1. 1T-manganese diselenide, ε_biax = +0.75% in the (0001) plane: DFT-LDA density of states N(E) averaged over approximately E_F ± 0.2 eV 0.673 states/eV per atom, average band velocity magnitude at E_F 2.385 10⁵ m/s, spin polarisation in the vicinity of the Fermi level -41.17 %, highest spin magnetic moment among all atomic sites 2.815 μ_B [observed: unstrained MnSe2 (cubic, Pa-3): ordered moment = 5 μB (for Mn, 4.2 K)]
2. titanium tantalum gallium nitride Ti3TaGa2N2 (P3m1): DFT (PBEsol) density of states N(E) averaged over approximately E_F ± 0.2 eV 0.464 states/eV per atom, arithmetic mean of the Voigt and Reuss shear moduli 114.2 GPa, VRH Young's modulus 283.9 GPa, elastic stiffness coefficient c11 321.3 GPa, elastic stiffness coefficient c12 105.6 GPa, elastic stiffness coefficient c13 122.5 GPa
3. niobium arsenide (P-6m2): HSE12 density of states N(E) averaged over approximately E_F ± 0.2 eV 0.134 states/eV per atom
4. Zr2AuAg (P4/mmm): hybrid DFT (HSE06) density of states N(E) averaged over approximately E_F ± 0.2 eV 0.927 states/eV per atom, average band velocity magnitude at E_F 5.257 10⁵ m/s